When Ba2OsO6 (space group P-3m1) (temperature: 300, grain: 50) is calculated with Boltzmann equation in PET-MAD, on a structure that the potential relaxed and DFT didn't, the share of the lattice thermal conductivity that is tunnelling between modes at 300 K by the Boltzmann equation in a learned potential is 5.00 %, the share of the heat-carrying phonons' scattering that is by four-phonon collisions at 300 K by the Boltzmann equation in a learned potential is 8.3 %, the free path beyond which half of the heat is carried at 300 K by the Boltzmann equation in a learned potential is 13.3 nm, the lattice thermal conductivity along a at 300 K by the Boltzmann equation in a learned potential is 4.36 W/(m K), the lattice thermal conductivity along b at 300 K by the Boltzmann equation in a learned potential is 4.36 W/(m K) and the lattice thermal conductivity along c at 300 K by the Boltzmann equation in a learned potential is 2.86 W/(m K).